Simulation summary

At the LAK on r2SCAN geometries level, a Zn atom (bonded to 4 O; 3.46 Å from the defect) (the higher in coupling of 2 such) at an O vacancy holding one H (charge +1; as H on metal; the missing O was bonded to 2 In and 1 Zn; nearest metals Zn at 1.8 Å, In at 2.1 Å, Zn at 2.7 Å, In at 2.7 Å and Zn at 2.9 Å) in amorphous In-Zn oxide (In:Zn = 1:3) (remark: such values missed their lab check; a learned potential made the glass; includes a lasting rearrangement of the glass) shows a quadrupole coupling C_Q of ⁶⁷Zn of 47.8 MHz.
At the HSE06 level, an As_{N} center in β-Si3N4 (P6_3/m, hexagonal) (charge -3, spin 1/2, on the N site with 3 Si at a mean 1.74 Å, about C1 symmetry, nucleus: As with 2 Si at 2.28 to 2.33 Å, part of the defect and with the most spin) (remark: this charge is never the stable one; the isotropic part lacks core polarization; in a test radical the isotropic part was over 25% off the all-electron value) shows an isotropic ⁷⁵As hyperfine coupling a of -43.9 MHz and an axial ⁷⁵As hyperfine coupling b (A∥ = a + 2b) of 101 MHz.
According to HSE06 on r2SCAN geometries, an O atom (bonded to 2 In and 2 Zn; to 3 In and 1 Zn without the defect; 3.48 Å from the defect) at interstitial H (charge -1; as a hydroxyl; nearest metals Zn at 2.6 Å, Zn at 2.7 Å, Zn at 2.8 Å, In at 2.9 Å and In at 3.3 Å) in amorphous phase of InGaZnO4 (270 K/ps quench) (remark: such values missed their lab check; a learned potential made the glass; metals trap two of the electrons, and in HSE06 such forms are almost never as stable as charge +1; includes a lasting rearrangement of the glass) has a quadrupole coupling C_Q of ¹⁷O of -2.69 MHz.
At the r2SCAN+rVV10 level, antipolar orthorhombic (Pbca) ZrO2 with Ba on 3.12% of the cation sites and compensating vacancies on 1.56% of the O sites (clamped to the polar phase's (001) plane at -3% biaxial strain, in its own lowest orientation, one quasi-random Zr31BaO63 cell) (remark: not checked against measurements) shows a shortest edge of the pseudocubic cell of 4.910 Å, a middle edge of the pseudocubic cell of 5.133 Å and a longest edge of the pseudocubic cell of 5.328 Å.
According to B2GP-PLYP-D3(BJ)//ωB97X-D3(BJ), the gas-phase dissociative electron attachment e⁻ + ZrCl4(NMe3) → ZrCl3(NMe3) + Cl⁻ (remark: not checked against measurements) has a thermochemical threshold energy at 0 K of 1.26 eV.
At the r2SCAN ΔSCF on r2SCAN+rVV10 geometries level, a surface Ru atom (bonded to O and 9 Ru, and to N of the adsorbate; 1.1 Å below the adsorbate-free surface's top heavy atom; one of 2 alike) beside reacted NF3 (split into FN (on Ru) and 2 × F (on Ru)) on Ru(0001)-p(2×2)-O (θ = 1/4, hcp sites) (at a coverage of 0.99/nm²) (remark: its lab check passed, but had no case like this; other products may be lower) shows a core-level Ru 3d5/2 binding energy (from the Fermi level, calibrated to one measured line) of 280.28 eV, a core-level Ru 3d5/2 binding-energy shift (relative to the substrate's own line) of 0.28 eV, an initial-state part of the Ru 3d5/2 shift (relative to the substrate's own line) of 0.32 eV and a final-state (screening) part of the Ru 3d5/2 shift (relative to the substrate's own line) of -0.04 eV.
According to r2SCAN+rVV10, an O atom (bonded to H, and to 3 Rh of the surface) of intact adsorbed OH on clean (111) surface of rhodium (at a coverage of 1.01/nm²) has a bond length O-H of 0.96 Å, a shortest bond length O-Rh (to the surface) of 2.12 Å, a longest bond length O-Rh (to the surface) of 2.14 Å and a height above the adsorbate-free surface's top heavy atom of 1.5 Å.
At the r2SCAN+rVV10 level, the etch step SF6(g) → 2 F (each on 2 Cu) + SF4 (on 1 Cu), where the SF4 is held only through its F, with no bond from its S to the surface (SF6 breaking its S-F bond) on adsorbate-free Cu(110) (surface unit cell of 1.08 nm²) shows a zero-point correction to the activation barrier (from the adsorbed state) of -0.12 eV, a zero-point correction to the transition-state energy (relative to the separated reactants) of -0.12 eV, a zero-point correction to the adsorption energy before reaction of 0 eV and a zero-point correction to the reaction energy (from the separated reactants to the product) of -0.15 eV.
According to RPBE-D3(0) on r2SCAN+rVV10 geometries, one H atom on free-standing monolayer h-BN with a divacancy (at the transition state for permeation) has a net spin moment of 1 μB.
According to rev-vdW-DF2//r2SCAN+rVV10, an inhibitor layer of (diethylamino)trimethylsilane (bound by SiMe3(NEt2) + H* → SiC3H9* + C4H11N) on a-HfO2 with an OH site density of 6.7 sites/nm² (1.19 nm² surface unit cell) (remark: r2SCAN+rVV10 missed its lab check on layers' densities and losses; one patch of a glass that a learned potential made) has a saturation coverage (until sites run out or further molecules gain over 0.5 eV less than the first) of 2.5 molecules per nm².
According to LDA, layered hexagonal AlN alloyed with Zn and V (16.7% and 8.33% of the cation sublattice, respectively), flat layers imposed (relaxed lattice parameters and positions (zero stress), one Al36Zn8V4N48 SQS, no configurational averaging) (remark: not checked against measurements) has a lattice constant a of 3.293 Å and a lattice constant c of 4.186 Å.
According to optB88-vdW//r2SCAN+rVV10, 2,2,6,6-tetramethyl-3,5-heptanedione (enol) adsorbed on a-Al2O3 with an OH site density of 7.2 sites/nm² (2.22 nm² surface unit cell) (remark: not checked against measurements; one patch of a glass that a learned potential made; the slab has a lower form) has a molecular adsorption energy (negative if bound) of -1.63 eV.
According to rev-vdW-DF2, the reaction ZrI2* + H* → ZrI* + HI* on Si-terminated ZrSi2(021) (axes c < a < b) (remark: this method missed its lab check; probably too high; only an estimate, as no saddle converged) has an activation barrier from the separately adsorbed reactants of 2.42 eV.
According to ωB97M-V//ωB97X-D3(BJ), the gas-phase dissociative ionization e⁻ + SiH2(OMe)2 → SiH2(OMe)⁺ + OCH3 + 2 e⁻ (remark: not checked against measurements) has a thermochemical threshold energy at 0 K of 11.92 eV.
According to PBEsol ΔSCF on HSE06 geometries, an O atom (bonded to 1 H at 0.98 Å and 2 Al at 1.80 to 1.81 Å; bonded to the added H; 0.5 Å into the amorphous SiO2 from the interface) at interstitial H (charge +1; 1.5 Å into the amorphous SiO2 from the interface) in a stack of amorphous Al2O3 on amorphous SiO2 (remark: atoms' shifts narrowly missed their lab check; one small model of the interface; includes a wider rearrangement of the stack; includes this model's interface dipole) has a core-level O 1s binding-energy shift (relative to the mean line inside the amorphous Al2O3 without the defect) of 2.51 eV, an initial-state part of the O 1s shift (relative to the mean line inside the amorphous Al2O3 without the defect) of 1.83 eV and a final-state (screening) part of the O 1s shift (relative to the mean line inside the amorphous Al2O3 without the defect) of 0.68 eV.
At the CCSD(T)//ωB97X-D3(BJ) level, the electron-impact fragmentation of Mg(O2CH)2 gas into the positive ion Mg(O2CH)⁺ and the negative ion O2CH⁻ (remark: not checked against measurements) shows a thermochemical threshold energy at 0 K of 9.17 eV.
At the r2SCAN level, silver segregated at the Cu(111)∥C-terminated 3C-SiC(-1-1-1) coincidence interface (solute occupying an Cu site 0.9 Å from the interface plane, one per 0.72 nm², surface cells matched 13:9, rotated by 13.9°, SiC strained -1.4% and -1.4%) (remark: not checked against measurements; an idealized interface, with no sites tried inside the SiC) shows a segregation energy from a substitutional site in bulk Cu (negative if bound) of 0.08 eV.
According to r2SCAN with semicore states, an O atom (bonded to 4 In at 2.08 to 2.57 Å) in non-crystalline In–Ga–Zn oxide with [In]:[Ga]:[Zn] = 3:1:1 (pristine, quenched model 3) (remark: such values missed their lab check; a learned potential made the glass) has a quadrupole coupling C_Q of ¹⁷O of 2.74 MHz.
At the ωB97M-V//ωB97X-D3(BJ) level, the gas-phase EI fragmentation WH2F + e⁻ → [WHF]⁺ + H + 2e⁻ (remark: not checked against measurements) shows a thermochemical threshold energy at 0 K of 11.33 eV.
At the RPBE on r2SCAN geometries level, vacancy-assisted W migration in Ta2C (P-3m1, trigonal) (Ta-site substitutional–vacancy pair, vacancy also on the Ta site) (remark: the same calculation in r2SCAN missed its lab check) shows an activation energy of diffusion at a fixed vacancy concentration of 3.60 eV.
According to PBEsol, polar orthorhombic (Pca21) ZrO2 with Y on 3.12% of the cation sites, Ga on 3.12% of the cation sites and compensating vacancies on 1.56% of the O sites (stress-free, one quasi-random Zr30YGaO63 cell, uniform polarization reversal with the polar and spacer layers swapping roles) (remark: the same calculation in r2SCAN+rVV10 missed its lab check; real films switch at far lower fields) has an intrinsic coercive field from the path's steepest slope (forward) of 6.5 MV/cm and an intrinsic coercive field from the path's steepest slope (backward) of 5.8 MV/cm.
According to r2SCAN+rVV10//rev-vdW-DF2, CH3OH adsorbed on Al/Ni-terminated NiAl(110) (remark: the same calculation in rev-vdW-DF2 missed its lab check) has an adsorption energy (negative if bound) of -0.82 eV and a formation energy (against CH4(g), H2O(g) and H2(g)) of 0.46 eV.
According to PBE0-D3(BJ)//ωB97X-D3(BJ), the gas-phase dissociative electron attachment e⁻ + disilazane → NSi2H6 + H⁻ (remark: not checked against measurements) has a thermochemical threshold energy at 0 K of 3.93 eV.
At the transition-state theory on r2SCAN+rVV10 level, the reaction CH3* + H* → CH4(g) (recombinative desorption) at two neighbouring rebonded atoms at a step's foot (Si-CH3 and Si-H) on otherwise H-covered Si(001)-2×1 with rebonded SB steps (4.73 nm² cell) (remark: this method missed its lab check on barriers; a state with two lone dangling bonds may have a lower, spin-polarized form) shows a log10 of the rate constant of crossing the barrier in s⁻¹ (400 °C) of -9.2, a log10 of the rate constant of crossing the barrier in s⁻¹ (600 °C) of -4.0, a log10 of the rate constant of crossing the barrier in s⁻¹ (800 °C) of -0.8 and a log10 of the rate constant of crossing the barrier in s⁻¹ (1000 °C) of 1.5.